Computed values

| Crystal | Space group | Case | Method | Remark | Result |
|---|---|---|---|---|---|
| LaF3(0001) | - | reaction La* + 3 F* + 3 Ga(NMe2)3(g) → La vacancy + La(NMe2)3(g) + 3 GaF(NMe2)2(g) at a top La atom (originally bonded to 9 F), 1.33 nm² cell | ωB97M-V//r²SCAN+rVV10 | r2SCAN+rVV10 missed its lab check on which materials etch | overall reaction energy per atom removed 9.05 eV |
| polar orthorhombic (Pca21) HfO2 | - | (001) film at -3% biaxial strain | DFT-LDA | not checked against measurements | ⟨ε^S⟩, static relative permittivity 19.4; static dielectric constant perpendicular to the film plane at constant strain 20.1; ε∞ (mean) 5.19; κ along the long axis a (static, fixed strain) 17.3; κ along b (static, fixed strain) 20.8; low-frequency dielectric constant along [001], the polar axis, at constant strain 20.1 |
| gas-phase dissociative ionization e⁻ + RuCpH → RuH + Cp⁺ + 2 e⁻ | - | - | CCSD(T)//ωB97X-D3(BJ) | not checked against measurements; some of this molecule's thresholds have a large triples correction | reaction threshold energy from thermochemistry at 0 K 12.47 eV |
| OH-terminated α-cristobalite SiO2(101) (4.9 single silanols/nm²) | - | etch step (*O)2SiF2 + HCl(g) + H2O(g) → (*O)SiClF2 + *OH + H2O(g) (HCl breaking the Si-O back bond, with H2O as the proton's relay; once the site has reacted with 1 HF), 1.63 nm² cell | r²SCAN+rVV10 | not checked against measurements | reaction energy from the separated reactants to the separated products 0.26 eV; best-site net reaction energy including product desorption, relative to the separated reactants 0.02 eV; energy of the adsorbed product state with respect to the separated reactants -0.38 eV |
| two-atom system of uncharged C and Ca in free space | - | lowest electronic state found, classical scattering by the repulsive part of the potential, by centre-of-mass energy | scalar-relativistic LDA | not checked against measurements | elastic momentum-transfer cross section Qm at 100 eV 1.94 Å²; elastic momentum-transfer cross section Qm at 300 eV 1.10 Å²; elastic momentum-transfer cross section Qm at 1000 eV 0.458 Å²; elastic momentum-transfer cross section Qm at 3000 eV 0.179 Å² |
| the gas-phase dissociation SbH2(SiMe3) → SbH(SiMe3) + H | - | - | B2GP-PLYP-D3(BJ)//ωB97X-D3(BJ) | not checked against measurements | bond dissociation energy (BDE) at 0 K 2.70 eV |
| reaction CH2I2(g) → CH2I(g) + I(g) | - | - | PBE0-D3(BJ)//ωB97X-D3(BJ) | not checked against measurements | bond dissociation energy (BDE) at 0 K 2.13 eV |
| bcc Mo(110) / Ti-terminated C49 TiSi2(010) junction | - | listed from the bottom up, matched at 9:5 surface cells, strained by up to 1.5%, close-packed rows parallel | r2SCAN meta-GGA | an idealized interface | interlayer distance, lower Mo to upper TiSi2 2.30 Å; shortest cross-interface Mo-Si distance, bottom Mo to top TiSi2 2.56 Å; shortest cross-interface Mo-Ti distance, bottom Mo to top TiSi2 2.66 Å |
| SiH2(NMe2)2 adsorbed on bare α-Al2O3(0001) | - | coverage 0.73 per nm², intact | r²SCAN+rVV10 | partly dissociated, with a bond stretched by over 18%; a bond of the surface opens | deformation energy of the surface 1.81 eV; ΔE_def of the adsorbate 4.23 eV; interaction energy between the distorted adsorbate and distorted surface -9.25 eV; nonlocal dispersion component of E_ads -0.59 eV |
| perovskite cell of 4 SrTiO3 units with 1 of its titanium atoms replaced by hafnium | - | (001) film at -2% biaxial strain, space group P4 | DFT (PBEsol) | not checked against measurements; for one orientation of the dopants | lowest Γ-point optical phonon frequency (20-atom cell, no LO-TO splitting) 67 cm-1; highest optical phonon frequency at q = 0 (20-atom cell, no non-analytical correction) 841 cm-1 |
| amorphous Si3N4, surface groups: 4.3 NH2/nm² + 4.3 NH/nm² | - | reaction [C4H7O2]* + MoO2Cl2 → Cl* + [C4H7O2]MoO2Cl at a full inhibitor layer of butanoic acid (bound by nPrCOOH + NH2* → C4H7O2* + NH3; 4.3 per nm²), 1.16 nm² cell, gas at 10 Pa | transition-state theory on rev-vdW-DF2//r²SCAN+rVV10 | not checked against measurements; a higher saddle may lie on the way; from a constrained structure, not a true saddle; its edge-sharing tetrahedra may be unusually reactive; one patch of a glass that a learned potential made; other bonds change too; the slab has a lower form; the true top may be higher; with estimated vibrations | log10[k(400 °C)/s⁻¹] for the adsorbed precursor state reacting -11.4 |
| sublimation In2(CH2SiMe3)4(OiPr)2(s) → In2(CH2SiMe3)4(OiPr)2(g) (CH2SiMe3 has SMILES C[Si](C)(C)[CH2-]) | - | molecular crystal, space group P-1, 2 formula units per primitive cell | r²SCAN-D4//rev-vdW-DF2 | the same calculation in rev-vdW-DF2 missed its lab check on differences between like compounds | magnitude of the static lattice energy (vibrations neglected) 141.3 kJ/mol; enthalpy of sublimation at 298 K, estimated as the static sublimation energy minus 2RT 136.3 kJ/mol; D4 London dispersion contribution to the sublimation energy (no vibrations) 106.6 kJ/mol |
| OSG network (SiCOH) of composition Si27C18O45H54 with 1.5 silicon atoms per CH3 group | - | reaction Si-CH3 + HCl → Si-Cl + CH4 of one molecule with one Si-CH3 bond, at one 1.84 Å bond picked as typical, with the attacked Si bonded to 3 O and 1 C, and the leaving C to 3 H and 1 Si at angles of 111°, 111° and 111° to the bond, with the molecule beside it, before it reacts | r²SCAN+rVV10 | the glass is a bond-switching model | r(Si_attacked–C_leaving) 1.84 Å; Si–Cl_mol distance at the attacked Si 5.21 Å; distance of the transferred hydrogen atom from the molecule's chlorine atom 1.30 Å; r(leaving C···transferred H) 3.19 Å |
| Nb | Im-3m, No. 229 | free-standing wire, 0.45 nm across and running along [110],, 4 atoms per repeat | PBEsol on rescaled r²SCAN geometries | not checked against measurements; run without spin, though it may be magnetic | per-atom excess energy E_exc vs. bulk (0 K) 2.740 eV/atom; effective surface energy γ_eff at 0 K (excess energy per nominal area) 2.73 J/m2 |
| (301)[010] symmetric tilt grain boundary in θ-CuAl2 | - | - | PBEsol + Landauer transport | the same calculation in r2SCAN missed its lab check on pure metals' clean boundaries; may include another fault beside the boundary | RA 0.874 fΩ m²; mean electron reflection probability 46.1 %; Landauer conductance per unit area 0.5271 ×10¹⁵ S/m² |
| gas-phase dipolar dissociation e⁻ + PS → P⁺ + S⁻ + e⁻ | - | - | r²SCAN-D4//ωB97X-D3(BJ) | not checked against measurements | reaction threshold energy from thermochemistry at 0 K 13.04 eV |